Computed values

We ran MACE-MPA-0 (machine-learned potential) on monoclinic TaRuO4 (P21/c, no. 14) and found that its bulk modulus B is 250 GPa.